Computed values

LDA on r2SCAN+rVV10 geometries predicts that a 180° domain wall on the (010) plane of Pca2_1 HfO2 (no reversal of the tetragonal pattern, no shift of the polar layers, a strained +3% and b strained 0% in the plane normal to the polar axis) (remark: not checked against measurements; the step's two ends differ) has an areal energy barrier for the whole domain wall to move by one step, oxygen not leaving its cation tetrahedron of 112.2 mJ/m².
r2SCAN+rVV10 gives AbC AcB-stacked antiparallel bilayer SnSe2 (sites labeled bottom to top, uppercase for anions, external vertical field D/ε0, upward taken as positive, frozen geometry, potential in the vacuum above minus that below, external linear potential removed) (remark: not checked against measurements) a ΔV at D/ε0 = 2 V/nm of 2144.5 mV.
transition-state theory on rev-vdW-DF2//r2SCAN+rVV10 gives the reaction SiHCl3(g) → SiHCl2* + Cl* (dissociative adsorption) at the two atoms of one dimer (bare Si and bare Si) on otherwise H-covered Si0.5Ge0.5(001)-2×1, strained to the lattice of Si (−2.0%) (2.36 nm² cell) (remark: r2SCAN+rVV10 missed its lab check on barriers; one random arrangement of the alloy) a log10(rate/s⁻¹) per free site from the gas at 1 Torr, 400 °C of 1.4, a log10(rate/s⁻¹) per free site from the gas at 1 Torr, 600 °C of 1.4, a log10(rate/s⁻¹) per free site from the gas at 1 Torr, 800 °C of 1.5, a log10(rate/s⁻¹) per free site from the gas at 1 Torr, 1000 °C of 1.5, a log10 of the rate coefficient in s⁻¹ for crossing the barrier out of the adsorbed state at 400 °C of 9.7 and a log10 of the rate coefficient in s⁻¹ for crossing the barrier out of the adsorbed state at 600 °C of 10.2.
LAK on r2SCAN geometries gives an In atom (neighbours O at 2.10, 2.10, 2.13 and 2.14 Å; H at 2.06 Å; nearest metal Zn at 3.05 Å; 2.06 Å from the defect) at interstitial H (charge 0; as H on metal; nearest metals Zn at 1.8 Å, In at 2.1 Å, In at 2.7 Å, Ga at 3.2 Å and In at 3.5 Å) in amorphous InGaZnO4 (cooled at 270 K/ps) (remark: a learned potential made the glass; the structure isn't a minimum in HSE06; the isotropic part lacks core polarization; this form is never the stable one in HSE06) an isotropic hyperfine constant A_iso of ¹¹⁵In of -230 MHz, a principal ¹¹⁵In hyperfine coupling constant of least magnitude of -195 MHz, a principal hyperfine parameter Aii of ¹¹⁵In (second largest in magnitude) of -245 MHz and a ¹¹⁵In hyperfine coupling tensor principal component (largest in magnitude) of -251 MHz.
a collision-limit estimate on CCSD(T)//PBE0-D3(BJ) gives the gas-phase reaction GaMe3(NH2Me) → GaMe3 + MeNH2 (remark: not checked against measurements) a log10(k∞,max/s⁻¹) at 200 °C of 9.1, a log10(k∞,max/s⁻¹) at 300 °C of 10.6 and a log10(k∞,max/s⁻¹) at 400 °C of 11.6.
a collision-limit estimate on r2SCAN-D4//PBE0-D3(BJ) predicts that the gas-phase reaction InH2(CF3) → InH(CF3) + H (remark: not checked against measurements) has a log10(k∞,max/s⁻¹) at 200 °C of -14.9, a log10(k∞,max/s⁻¹) at 300 °C of -9.4 and a log10(k∞,max/s⁻¹) at 400 °C of -5.6.
optB88-vdW//r2SCAN+rVV10 gives tetrakis(ethylmethylamido)hafnium adsorbed on a full inhibitor layer of ethanol (bound by EtOH → C2H5O* + ½ H2; 4.7 per nm²) on bare Cu(111) slab (1.48 nm² periodic slab model) (remark: not checked against measurements) a molecular E_ads, negative for exothermic adsorption of -0.97 eV.
ωB97M-V//ωB97X-D3(BJ) predicts that gaseous Mg(OMe) (name: methoxomagnesium) (remark: not checked against measurements) has a first vertical ionization energy of 7.34 eV, a first adiabatic ionization energy of 7.27 eV, a vertical electron affinity (VEA) of 1.15 eV, an adiabatic electron affinity (AEA) of 1.26 eV and a vertical detachment energy of the anion of 1.29 eV.
ωB97M-V//PBE0-D3(BJ) predicts that the gas-phase reaction W(CF3)F5 → WF5 + CF3 has a bond dissociation enthalpy at 298 K of 163.8 kJ/mol, a Gibbs free energy change of the reaction at 298 K and 1 bar of 104 kJ/mol, a Gibbs free energy change of the reaction at 500 K and 1 bar of 63 kJ/mol and a Gibbs free energy change of the reaction at 700 K and 1 bar of 23 kJ/mol.
ωB97M-V/C-PCM//B3LYP-D4 predicts that the aqueous cleavage of the Si-O bond of Si(OH)3-OSO2OH (a cluster model of SiO2 in sulfuric acid) by water (helped by H3PO4) (plus 3 explicit H2O, etchant conc. 1 M, proceeding associatively on a path other than the lowest found) (remark: this method missed its lab check) has an activation free energy at 25 °C (largest rise from the reactants or any earlier minimum) of 36.9 kJ/mol.
RPBE predicts that an N interstitial located at the Sigma 9 (221)[1-10] symmetric tilt boundary in NiAl of CsCl type (solute concentration at the boundary of 1 atom/0.74 nm²) (remark: not checked against measurements; the cut leaves faces that lie above the crystal's plain ones) has a solute-induced change in the work of separation per solute atom in the Rice-Wang model, lowest-energy site on either fracture surface (negative = embrittling) of -0.67 eV.
HSE06 + a hydrogenic model with r2SCAN's band mass predicts that O-site Cl in α-Ga2O3 (remark: the host's gap may be too narrow; this method missed its lab check) has a (0/+) thermodynamic transition level above the valence band edge of 4.62 eV and a (0/+) thermodynamic transition level below the conduction band edge of 0.02 eV.
ωB97M-V//ωB97X-D3(BJ) predicts that the gas-phase dissociation SiEt(NMe2)⁺ → SiEt + NMe2⁺ (remark: not checked against measurements; a ground state's spin is unsure; the ion is taken intact, though it has a lower isomer) has a ΔE of dissociation at 0 K of 5.36 eV.
HSE06 on r2SCAN geometries predicts that an H atom (neighbours In at 1.74 Å (which has 5 O), In at 2.00 Å (6 O); nearest O at 2.13 and 2.57 Å) at interstitial H (charge -1; as H on metal; nearest metals In at 1.7 Å, In at 2.0 Å, Ga at 2.6 Å, Ga at 2.7 Å and Ga at 3.5 Å) in amorphous In-Ga-Zn oxide (In:Ga:Zn = 3:2:1) (remark: such values missed their lab check, which had only other elements; a learned potential made the glass; usually not the lowest form at this charge) has a ²H NMR quadrupolar coupling parameter C_Q of 0.066 MHz and an electric field gradient asymmetry parameter of 0.35.
rev-vdW-DF2 gives the band of the bend of SiH bonded to three C (24 modes per cell) on 4H-SiC(0001), with one H on each top Si atom (1.0 nm² cell) a harmonic vibrational frequency (intensity-weighted average) of 740 cm^-1.
PBEsol ΔSCF on r2SCAN+rVV10 geometries predicts that a C atom (bonded to 3 H and C; one of 2 alike) of intact adsorbed AlMe2(OiPr) on TMS-functionalized α-cristobalite SiO2(101) with 2.4 O-TMS and 2.4 OH per nm² (adsorption density 0.61 nm⁻²) (remark: not checked against measurements; one of several forms of this termination) has a C 1s BE shift from gas-phase Al(CH3)2(OiPr) (reference atom: C bonded to 3 H and C) of -1.36 eV.